First-principles data

[rev-vdW-DF2//r2SCAN+rVV10] clean ruthenium (0001) surface, reaction SiH2(NEt2)2 → SiH2(NEt2)2* (between the inhibitors; SiH2(NEt2)2 = bis(diethylamino)silane) at a full inhibitor layer of (dimethylamino)trimethylsilane (bound by SiMe3(NMe2) → SiC5H14N* + ½ H2; 1.9 per nm²), cell footprint 1.57 nm² (remark: not checked against measurements; other bonds change too; the inhibitors move aside, over an unknown barrier): reaction energy with the products still adsorbed, referenced to the separated reactants = -1.32 eV